Computed values

formula  symmetry  system  theory  remark  result
Sr4CrFeO6  C2/m  +0.8% axial strain in the [001] direction  MACE-MPA-0 (machine-learned potential)  -  strain energy E_s 0.186 meV atom⁻¹; uniaxial stress (tension positive) 0.570 GPa
D019 WCo3  P63/mmc  +1.2% biaxial strain in the (0001) plane  MS-PBEl  -  magnetic moment per atom 0.29 μB/atom
Ti2Sb  P63/mmc  -  HSE03  -  V/N 17.9 Å^3/atom
Sc2Pt9Ga  P4/mmm  -  r2SCAN  -  elastic stiffness constant C33 318.9 GPa; elastic stiffness constant C44 107.9 GPa; Hill-averaged Poisson ratio 0.323; aggregate compressional wave velocity V_P 4.499 km s⁻¹; aggregate shear-wave velocity V_S 2.299 km s⁻¹; Debye temperature derived from elastic moduli 307.8 K
Ti2Si2MoC5  P3m1  -  r2SCAN  -  electronic DOS in a window of about ±0.2 eV centered on the Fermi energy 0.347 states/eV per atom
Au6CuAl2  C2/m  -  MACE-MPA-0 (machine-learned potential)  -  lowest zone-centre optic mode frequency (negative when imaginary) 35.66 cm^-1
Rh4NiCu  P3m1  -  PET-OMat-S (machine-learned potential)  -  V/N 13.4 Å^3/atom
Pb2SnZnTe4  Pm  -  WC  -  calculated smallest direct gap 0.972 eV
Sc3Pd2Al3Ga  P-6  -  r2SCAN  -  electronic DOS in a window of about ±0.2 eV centered on the Fermi energy 0.546 states/eV per atom
PdIn5  P4/mmm  +1.5% axial strain in the [110] direction  HSE06  -  electronic DOS in a window of about ±0.2 eV centered on the Fermi energy 0.362 states/eV per atom
Nb4C5  I4/m  -  r2SCAN-L  doubtful: it includes the strain energy of another functional's geometry  enthalpy of formation -0.18 eV atom⁻¹
Zr2VN3  Immm  -  PBEsol  -  V/N 10.9 Å^3/atom